[r2SCAN meta-GGA] monoclinic Zn4Pd2Sc3 (C2/m, monoclinic): colour parameter L* = 77, a* = -3, CIELAB yellow-blue coordinate b* = 3, chroma C* = 5
[r2SCAN meta-GGA] tetragonal PdRuSc6 (I4/mmm, tetragonal): colour parameter L* = 71, a* = 3, CIELAB yellow-blue coordinate b* = -3, chroma C* = 4
[r2SCAN meta-GGA] orthorhombic Zn5NbZr6 (Immm, orthorhombic): colour parameter L* = 79, a* = 0.00, CIELAB yellow-blue coordinate b* = 0.00, chroma C* = 1
[r2SCAN meta-GGA] tetragonal Co2Mn (I4/mmm, tetragonal): colour parameter L* = 78, a* = 3, CIELAB yellow-blue coordinate b* = 2, chroma C* = 3
[r2SCAN meta-GGA] trigonal Sn2In6Sr (P-3m1, trigonal): colour parameter L* = 93, a* = -1, CIELAB yellow-blue coordinate b* = 1, chroma C* = 1
[r2SCAN meta-GGA] orthorhombic IrScSi (Pnma, orthorhombic): colour parameter L* = 73, a* = 0.00, CIELAB yellow-blue coordinate b* = 1, chroma C* = 1
[r2SCAN meta-GGA] tetragonal In9Y2La (P4/mmm, tetragonal): colour parameter L* = 88, a* = -1, CIELAB yellow-blue coordinate b* = 2, chroma C* = 2
[r2SCAN meta-GGA] tetragonal SnInSr2 (P4/mmm, tetragonal): colour parameter L* = 80, a* = 6, CIELAB yellow-blue coordinate b* = 9, chroma C* = 11
[r2SCAN meta-GGA] ErPtAl (Pnma): colour parameter L* = 77, a* = 5, CIELAB yellow-blue coordinate b* = 2, chroma C* = 5
[r2SCAN meta-GGA] Sc2IrPd3Sn4 (P-4m2): colour parameter L* = 79, a* = 1, CIELAB yellow-blue coordinate b* = 2, chroma C* = 2
[r2SCAN meta-GGA] tetragonal SnInZn2Pd4 (P4/mmm, tetragonal): colour parameter L* = 74, a* = 22, CIELAB yellow-blue coordinate b* = 16, chroma C* = 27
[r2SCAN+rVV10] orthorhombic Ag5TlTe4 (Immm, orthorhombic): colour parameter L* = 60, a* = 5, CIELAB yellow-blue coordinate b* = -5, chroma C* = 8
[r2SCAN meta-GGA] rhombohedral Al12Pd6La (R-3m, rhombohedral): colour parameter L* = 81, a* = -1, CIELAB yellow-blue coordinate b* = -1, chroma C* = 1
[r2SCAN+rVV10] monoclinic GaY6Te5 (C2/m, monoclinic): colour parameter L* = 62, a* = -3, CIELAB yellow-blue coordinate b* = 8, chroma C* = 9
[r2SCAN meta-GGA] SrAu2P (I-4m2): colour parameter L* = 63, a* = 5, CIELAB yellow-blue coordinate b* = -20, chroma C* = 20
[r2SCAN meta-GGA] orthorhombic AlAg5La6 (Cmmm, orthorhombic): colour parameter L* = 78, a* = 1, CIELAB yellow-blue coordinate b* = 3, chroma C* = 3
[r2SCAN+rVV10] tetragonal BiIn2Ba (P4/mmm, tetragonal): colour parameter L* = 86, a* = 2, CIELAB yellow-blue coordinate b* = 0.00, chroma C* = 2
[r2SCAN meta-GGA] orthorhombic CuScB4 (Pbam, orthorhombic): colour parameter L* = 70, a* = 3, CIELAB yellow-blue coordinate b* = 0.00, chroma C* = 3
[r2SCAN meta-GGA] orthorhombic Zn5Pd6Rh (Cmmm, orthorhombic): colour parameter L* = 82, a* = 0.00, CIELAB yellow-blue coordinate b* = 3, chroma C* = 3
[r2SCAN+rVV10] monoclinic GeIrS4 (C2/m, monoclinic): colour parameter L* = 60, a* = -4, CIELAB yellow-blue coordinate b* = -7, chroma C* = 8
[r2SCAN meta-GGA] Sc4SnC2Bi (P-6m2): colour parameter L* = 78, a* = 0.00, CIELAB yellow-blue coordinate b* = 9, chroma C* = 9
[r2SCAN meta-GGA] monoclinic Pt2LaSr (P21/m, monoclinic): colour parameter L* = 73, a* = -1, CIELAB yellow-blue coordinate b* = -4, chroma C* = 4
[r2SCAN meta-GGA] ScMg2Pd (F-43m): colour parameter L* = 74, a* = 1, CIELAB yellow-blue coordinate b* = 3, chroma C* = 3
[r2SCAN meta-GGA] monoclinic PtPd4Nb2 (C2/m, monoclinic): colour parameter L* = 79, a* = 1, CIELAB yellow-blue coordinate b* = -3, chroma C* = 4
[r2SCAN meta-GGA] orthorhombic Ga3ZnY2 (Fmmm, orthorhombic): colour parameter L* = 72, a* = 1, CIELAB yellow-blue coordinate b* = -5, chroma C* = 5
[r2SCAN meta-GGA] orthorhombic Mn5Cr3 (Cmmm, orthorhombic): colour parameter L* = 63, a* = 2, CIELAB yellow-blue coordinate b* = -11, chroma C* = 11
[r2SCAN meta-GGA] NdCu4Ag (F-43m): colour parameter L* = 80, a* = -2, CIELAB yellow-blue coordinate b* = 5, chroma C* = 5
[r2SCAN meta-GGA] La3Ag2Sn4 (C2/m): colour parameter L* = 75, a* = 1, CIELAB yellow-blue coordinate b* = 4, chroma C* = 4
[r2SCAN meta-GGA] tetragonal In4Au3Ba2Sb (P-4m2, tetragonal): colour parameter L* = 79, a* = 3, CIELAB yellow-blue coordinate b* = 0.00, chroma C* = 3
[r2SCAN meta-GGA] ScIrPdAl (F-43m): colour parameter L* = 71, a* = 6, CIELAB yellow-blue coordinate b* = 9, chroma C* = 11
[r2SCAN meta-GGA] monoclinic Ir3Te4S2 (C2/m, monoclinic): colour parameter L* = 73, a* = 1, CIELAB yellow-blue coordinate b* = -4, chroma C* = 4
[r2SCAN meta-GGA] rhombohedral In4Rh3 (R-3m, rhombohedral): colour parameter L* = 78, a* = 2, CIELAB yellow-blue coordinate b* = 13, chroma C* = 13